Within harmonic transition-state theory on optB88-vdW//rev-vdW-DF2, the reaction Al(CH3CH(CH2)CH3)3Br* → Al(CH3CH(CH2)CH3)3* + Br* on Al-terminated γ-TiAl(110) (remark: the same calculation in rev-vdW-DF2 missed its lab check on barriers; only an estimate, as no saddle converged) is found to have a log10 of the forward rate constant in s⁻¹ (200 °C) of 9.2, a log10 of the forward rate constant in s⁻¹ (300 °C) of 9.9, a log10 of the forward rate constant in s⁻¹ (400 °C) of 10.3 and a log10 of the backward rate constant in s⁻¹ (300 °C, per site at unit coverages) of 13.1.